Simulation summary

In-Ga-Zn oxide (amorphous, 4:2:3 metal atomic ratio), In atom (bonded to 6 O at 2.10 to 2.29 Å), sample 1, generated by quenching, no defect introduced
functional: LAK on r2SCAN geometries
remark: such values missed their lab check, which had only other elements; a learned potential made the glass
¹¹⁵In NMR quadrupolar coupling parameter C_Q: -104 MHz

supported W4 cluster on CH3-modified SiO2(101) (α-cristobalite phase, Si-CH3 density 4.9 nm⁻²), lowest in energy among the flat-lying isomers
functional: r2SCAN+rVV10
remark: a lower flat form between the capping groups may have been missed; the flat form isn't level
shortest W-W bond length in the cluster: 2.26 Å
min. distance to a surface hydrogen atom: 2.29 Å
sum of the Bader charges of the cluster atoms: 0.10 e
net spin magnetization of the cluster by Hirshfeld partitioning: 0.0 Bohr magnetons
cluster–substrate binding energy excluding the relaxation of the detached cluster (positive = bound): 0.78 eV